NiGe2O6 [#136] | r2SCAN+U | ΔEf -1.47 eV/atom
HfRu2Te6 [Pnma] | r2SCAN+rVV10 | ΔEf -0.48 eV/atom